Calculated properties

Task: estimate the r²SCAN result for VN [Fm-3m] (in tension along [110], other stresses relaxed) (remark: in r2SCAN the structure is unstable, or nearly so, even before it's strained).
Answer: separation of the vanadium–nitrogen neighbours most extended by the load at 0% applied tensile strain 2.050 angstrom, separation of the vanadium–nitrogen neighbours most extended by the load at 1% applied tensile strain 2.056 angstrom, separation of the vanadium–nitrogen neighbours most extended by the load at 2.5% applied tensile strain 2.065 angstrom, separation of the vanadium–nitrogen neighbours most extended by the load at 5% applied tensile strain 2.080 angstrom, separation of the vanadium–nitrogen neighbours most extended by the load at 7.5% applied tensile strain 2.094 angstrom and separation of the vanadium–nitrogen neighbours most extended by the load at 10% applied tensile strain 2.109 angstrom

Q: What does PBEsol ΔSCF on r2SCAN+rVV10 geometries give for an N atom (in C8H24N4Ta; bonded to 2 C and Ta, and to Hf of the surface; one of 2 alike) of the adsorbed product of the step O-H* + Ta(NMe2)5 → O-Ta(NMe2)4* + HNMe2 on monoclinic HfO2(001) hydroxylated to 7.6 bridged OH groups/nm² (coverage 0.95 per nm²) (remark: its lab check passed, but had no case like this; the product may have lower forms)?
A: The N 1s binding energy (referenced to the vacuum level of the adsorbate-free surface, calibrated to one measured line) is 402.99 eV.

Q: What does HSE06 on r2SCAN geometries give for an O atom (bonded to 2 In and 1 Zn; to 3 In and 1 Zn without the defect; 3.35 Å from the defect) at interstitial H (charge -1; as a hydroxyl; nearest metals Ga at 2.4 Å, In at 2.6 Å, In at 2.7 Å, In at 2.7 Å and In at 3.2 Å) in amorphous 10:1:1 indium-gallium-zinc oxide (remark: such values missed their lab check; a learned potential made the glass; metals trap two of the electrons, and in HSE06 such forms are almost never as stable as charge +1; includes a lasting rearrangement of the glass)?
A: The C_Q(¹⁷O) is 5.03 MHz.

Q: What does HSE06 on r2SCAN geometries give for an O atom (bonded to 2 In and 1 Ga; 2.86 Å from the defect) at an O vacancy (charge +2; the missing O was bonded to 3 In; nearest metals In at 2.5 Å, In at 2.6 Å, In at 2.9 Å, Ga at 3.1 Å and In at 3.2 Å) in amorphous In-Ga mixed oxide with a molar In-to-Ga ratio of 3:1 (remark: such values missed their lab check; a learned potential made the glass; includes a lasting rearrangement of the glass)?
A: The C_Q(¹⁷O) is 6.57 MHz.

Q: What does rev-vdW-DF2//r2SCAN+rVV10 give for the removal of one surface atom as H2O(g) on reconstructed α-cristobalite SiO2(101) bearing NH2, after adsorption of 1.2 HF/nm² (1.63 nm² cell) (remark: not checked against measurements; an upper bound; the surface is metastable, as it has a lower form)?
A: The removal energy at the easiest site found, with any ligands taken from the surface is 4.02 eV.

Q: What does GGA-PBEsol give for amorphous Co65W35 (melt-quenched, begun with parallel moments) (remark: not fully relaxed; a learned potential made the glass)?
A: The dens. is 14.2 g/cc.

Q: What does transition-state theory on RPBE//r2SCAN+rVV10 give for the reaction O-H* + TiCl4 → O-TiCl3* + HCl (first ligand exchange) on GaAs(110), with one OH on each top Ga and one H on each top As (1.35 nm² cell) (remark: r2SCAN+rVV10 missed its lab check on barriers; a lower path may exist)?
A: The log10 of the rate in s⁻¹ per unoccupied site for gas-phase reactant at 1 Torr crossing the barrier at 400 °C is -3.4.

Q: What does r²SCAN give for interstitial H near the interface of amorphous HfO2 on amorphous Al2O3 (5.8 Å into the amorphous HfO2 from interface 1, bonded to 1 O at charge +1, bonded to 3 Hf at charge -1, Fermi level at the VBM of amorphous HfO2, against H2 molecules) (remark: one site in one model; its depth differs with its charge; not checked against measurements)?
A: The E^f (q = -1) is 4.04 eV.

Q: What does binary-encounter-Bethe (BEB) theory on G0W0 levels//ωB97X-D3(BJ) give for gaseous AlMe2(NiPr2) (name: (diisopropylamido)dimethylaluminium) (remark: not checked against measurements)?
A: The σ_ion (total, electron impact, 10 eV) is 0.333 Å², the σ_ion (total, electron impact, 12 eV) is 1.16 Å², the σ_ion (total, electron impact, 15 eV) is 4.26 Å², the σ_ion (total, electron impact, 20 eV) is 11.3 Å², the σ_ion (total, electron impact, 30 eV) is 21.2 Å² and the σ_ion (total, electron impact, 50 eV) is 28.8 Å².

Q: What does optB88-vdW//rev-vdW-DF2 give for the reaction Al(CH3)3* → Al(CH3)2* + CH3* on Al/Sc-terminated Al3Sc(111) precovered with 2.5 Me-amd per nm² (2.03 nm² cell, Me-amd: N,N'-dimethylacetamidinate) (remark: this method puts whole depositions too far uphill; the layer rearranges into a higher form than its reference, and a lower one may exist)?
A: The ΔE_rxn (species adsorbed separately) is -0.13 eV.

Q: What does r2SCAN+rVV10 give for Ga+Lu co-substituted rocksalt AlN (cation-site fractions: 12.5% Ga, 12.5% Lu) (stress-free, one quasi-random Al36Ga6Lu6N48 cell) (remark: not checked against measurements)?
A: The unit-cell edge length a is 4.173 angstrom.

Q: What does r²SCAN give for an O atom (bonded to 1 In and 3 Zn; 2.41 Å from the defect) at an O vacancy holding one H (charge -1; as H on metal; the missing O was bonded to 3 In and 1 Zn; nearest metals In at 1.6 Å, In at 2.0 Å, Zn at 2.3 Å, In at 2.7 Å and In at 3.6 Å) in amorphous In-Zn oxide (In:Zn = 1:3) (remark: such values missed their lab check; a learned potential made the glass; it may ionize in a larger cell; metals trap two of the electrons, and in HSE06 such forms are almost never as stable as charge +1)?
A: The C_Q(¹⁷O) is 3.40 MHz and the asymmetry parameter η of the electric field gradient tensor is 0.38.

Task: estimate the rev-vdW-DF2 result for Ta(CH3)3Cl2* on Al-terminated Al3Ta(110) precovered by CH3* at 7.2 nm⁻² (1.4 nm² cell) (remark: the layer has a lower arrangement that the search missed).
Answer: net QTAIM charge on the adsorbate -0.01 e, work function change upon adsorption, ΔΦ -0.25 eV and highest harmonic vibrational frequency of the adsorbate 3035 cm^-1

Task: estimate the LAK on r2SCAN geometries result for an O atom (bonded to 1 Ga and 3 Zn; 3.12 Å from the defect) at an O vacancy (charge 0; the missing O was bonded to 3 Ga; nearest metals Ga at 1.4 Å, Ga at 1.7 Å, Ga at 2.4 Å, Zn at 3.4 Å and Zn at 3.7 Å) in amorphous Ga-Zn mixed oxide with a molar Ga-to-Zn ratio of 1:2 (remark: such values missed their lab check; a learned potential made the glass; includes a lasting rearrangement of the glass).
Answer: C_Q(¹⁷O) -1.88 MHz

Task: estimate the HSE06-D3(BJ)//r2SCAN+rVV10 with a ωB97M-V cluster correction result for the reaction N-H* + Al(NMe2)3 → N-Al(NMe2)2* + HNMe2 (first ligand exchange) on β-phase Si3N4(0001) at coverages of 6.0 NH2 nm⁻² and 6.0 NH nm⁻² (1.50 nm² cell) (remark: not checked against measurements).
Answer: ΔE_ads of the pre-reaction complex (negative when bound) -1.45 eV, final-state energy with the by-product desorbed, referenced to the isolated reactants -0.41 eV, energy of reaction with all products still adsorbed, relative to the isolated reactants -1.97 eV and ΔE for desorption of the volatile product 1.56 eV

Q: What does LAK with a full core hole on r2SCAN geometries give for an O atom (neighbours In at 2.01 Å (which has 4 O), In at 2.07 Å (6 O), In at 2.10 Å (6 O)) in amorphous In-Zn oxide (In:Zn = 1:1) (defect-free, quenched sample 7, 1 eV broadening, energy scale calibrated to ZnO's measured peak) (remark: not checked against measurements; a learned potential made the glass)?
A: The O K-edge XAS peak cross-section (1st of 4 peaks) is 0.88 Mb, the maximum cross-section σ_max of O K-edge absorption peak 2 of 4 is 0.65 Mb, the O K-edge NEXAFS cross section at the 3rd of 4 maxima is 0.69 Mb and the O K-edge NEXAFS peak height (absolute cross section, 4th of 4 peaks) is 0.36 Mb.

Q: What does RPBE//rev-vdW-DF2 give for the decomposition of surface-bound MoO2I2 to surface-bound MoOI2 and O on Mo(321) with 12.6 coadsorbed NH per nm² (1.11 nm² cell) (remark: it may split as it lands; the barrier may be too high, as the path starts above the reactants' lowest state; the layer rearranges into a higher form than its reference, and a lower one may exist)?
A: The forward barrier Ea,fwd, referenced to the adsorbed reactant is 1.30 eV.

Task: estimate the PBEsol on r2SCAN geometries result for diffusion of interstitial titanium in Ni1 Si2 [#225] (remark: not checked against measurements; a lower path may be missing).
Answer: 3D migration barrier 4.85 eV and highest saddle-point energy along the Ti diffusion path relative to bulk Ti 4.12 eV

Task: estimate the r2SCAN+rVV10 result for a parallel bilayer of H-WTe2 on GaS in AbbA AbA stacking (sites lettered from the bottom, anions in capitals, strained to a common lattice) (remark: not checked against measurements).
Answer: energy relative to AbbA BcB stacking 61.11 meV per unit cell, interlayer distance between facing atomic planes 4.038 angstrom and Δφ (electrostatic potential in vacuum, above minus below) -13.5 mV

Q: What does ωB97M-V/SMD//B3LYP-D4 give for water attack on the SiN_x model cluster Si(NH2)3-NH2 in the aqueous phase with rupture of the Si–N bond (1 further explicit water, in pure water, an alternative to the lowest path found, associative path) (remark: this method missed its lab check; ωB97M-V's Si-N barriers are far below those from measured etch rates)?
A: The Δ‡G at 25 °C (greatest increase from the reactants or any preceding local minimum) is 92.0 kJ/mol.

Task: estimate the r2SCAN ΔSCF on r2SCAN+rVV10 geometries result for an O atom (bonded to 2 H, and to Zn of the surface; donating 2 H bonds to O) of intact adsorbed H2O on hydroxylated wurtzite ZnO(0001) surface with 5.6 OH per nm² in bridge sites (coverage 0.92 per nm²) (remark: the slab has an unscreened polarization field; the slab's own field lowers the top's lines by roughly 0.2 eV against the substrate's; a bond of the surface opens).
Answer: O 1s binding energy (referenced to the vacuum level of the adsorbate-free surface, calibrated to one measured line) 535.40 eV, O 1s binding energy shift relative to the substrate peak 2.12 eV and initial-state contribution to the O 1s core-level shift relative to the substrate peak 0.44 eV

Task: estimate the r²SCAN result for P on Ge's site next to interstitial O in zinc-blende SiGe [F-43m] (an ordered alloy, charge -1, C2v symmetry, local vibrational mode: the highest of 8, an asymmetric Si-O-Si stretch).
Answer: harmonic ¹⁶O → ¹⁸O isotope shift for the defect O atom -32.7 cm^-1

Task: estimate the r²SCAN result for In2O3 in the Ia-3 structure with 1.56% substitution of In by Mo (4.8×10²⁰ cm⁻³) (periodic array of neutral dopants, site beside 6 O, at the undoped r2SCAN lattice, site symmetry -3, no spin-orbit coupling) (remark: the same calculation in HSE06 missed its lab check; another form is close in energy, and other methods may prefer it; dopant states pin the Fermi level, so the carrier count is an estimate).
Answer: EF − EV 2.175 eV, doping-induced increase in optical bandgap 0.526 eV, optical m* for n-type carriers 0.285 m0 and bare plasma frequency ωp 0.911 eV

Q: What does RPBE ΔSCF on r2SCAN+rVV10 geometries give for a C atom (bonded to H and 2 C, and to 2 W of the surface) of intact adsorbed tricarbonyl(1,3-cyclohexadiene)ruthenium on bare (110)-oriented tungsten surface (coverage 0.88 per nm²) (remark: its lab check passed, but had no case like this; partly dissociated, with a bond stretched by over 18%)?
A: The C 1s core-level binding energy relative to EF (calibrated against one experimental peak) is 284.48 eV.

Q: What does HSE06 on r2SCAN geometries give for an O atom (bonded to 4 Zn; 3.11 Å from the defect) at interstitial H (charge +1; as a hydroxyl; nearest metals Zn at 2.5 Å, Zn at 2.5 Å, Ga at 2.7 Å, Zn at 2.9 Å and Zn at 3.3 Å) in amorphous Ga-Zn mixed oxide with a molar Ga-to-Zn ratio of 1:5 (remark: such values missed their lab check; a learned potential made the glass)?
A: The C_Q(¹⁷O) is 3.17 MHz.

Task: estimate the GGA-PBEsol result for a sulfur substitutional on oxygen in alpha-Ga2O3 [#167] (neutral).
Answer: on-site IFC of S (softest axis) 10.2 eV/Å², on-site force constant of S along the intermediate principal axis 20.8 eV/Å² and S self-force constant along the stiffest principal axis 27.7 eV/Å²

Task: estimate the result of a mean-field microkinetic model on RPBE//rev-vdW-DF2 (worse than guessing on published processes) for thermal, non-plasma ALD of ruthenium films on Ru(10-11) from the pentadienyl precursor Ru(dmpd)2, O3 and H2 in sequence (doses: 10 Pa for 2 s then 100 Pa for 10 s then 100 Pa for 10 s, with 5 s purges, dmpd: 2,4-dimethylpentadienyl) (remark: this model missed its lab check; the model has no sink for the precursor's carbon, so any that stays limits growth; saturation is unsure, as dense layers rebuild the surface; etching; that may be false, as this functional puts deposition too far uphill).
Answer: net Ru atom uptake per ALD cycle at 300 °C -0.22 atoms/nm²

Q: What does r2SCAN+rVV10 give for one Cd atom on suspended single-layer 1H-WS2 with a pair of neighbouring V_S in the upper face (at the transition state for passing through)?
A: The deformation energy, E_def, of the 2D sheet is 6.79 eV.

Task: estimate the r²SCAN result for a beryllium substitutional on gallium neighboring a calcium substitutional on gallium in wurtzite GaN [#186] (net spin 1 μB at charge -1 and 0 μB at charge -2) (remark: the pair isn't bound at some charges; such energies were too low in their lab check).
Answer: vertical optical emission energy, conduction band to defect, charge -1 before capture 0.83 eV, Franck-Condon photoionization energy for electron release from charge -2 1.86 eV, vertical photoluminescence energy for hole capture at charge -2 0.51 eV and vertical optical transition energy for hole ionization at q = -1 1.54 eV

Task: estimate the rev-vdW-DF2//r2SCAN+rVV10 result for the etch step Br2(g) → Br and Br, at the surface (Br2 breaking its Br-Br bond) on bare hexagonal La2O3(0001) (1.20 nm² cell) (remark: not checked against measurements; a lower path may exist; no saddle was found).
Answer: barrier height ΔE‡ above the adsorbed pre-reaction complex 0.20 eV

Q: What does LAK on r2SCAN geometries give for an In atom (with a share of the trapped electrons; neighbours O at 2.14, 2.20 and 2.38 Å; nearest metal In at 3.33 Å; 2.53 Å from the defect) at interstitial H (charge -1; as a hydroxyl; nearest metals Ga at 2.4 Å, In at 2.5 Å, In at 2.7 Å, In at 2.9 Å and In at 3.0 Å) in amorphous In-Ga mixed oxide with a molar In-to-Ga ratio of 2:1 (remark: such values missed their lab check, which had only other elements; a learned potential made the glass; the structure isn't a minimum in HSE06; it may ionize in a larger cell; metals trap two of the electrons, and in HSE06 such forms are almost never as stable as charge +1; the sign means little, as η is near 1)?
A: The ¹¹⁵In C_Q is -271 MHz and the asymmetry parameter η of the electric field gradient tensor is 0.86.

Task: estimate the HISS + transition-state theory with r2SCAN prefactors result for an O vacancy decorated with a single H in a-In-Ga-Sn-Zn-O (In:Ga:Sn:Zn = 2:1:1:2) (mean over sites) (remark: a learned potential made the glass; not checked against measurements; in r2SCAN it would probably ionise first at some sites).
Answer: log10 rate constant (s⁻¹) at 100 °C for transfer of H from metal to oxygen forming OH, lowest-barrier path, charge state +1 -6.1, log10 rate constant (s⁻¹) at 250 °C for transfer of H from metal to oxygen forming OH, lowest-barrier path, charge state +1 -0.7 and log10 rate constant (s⁻¹) at 400 °C for transfer of H from metal to oxygen forming OH, lowest-barrier path, charge state +1 2.4